Simulation summary

GaSnSe2 (P3m1) / rev-vdW-DF2 / density: 5.07 g/cm³ / energy above competing phases: 72 meV/atom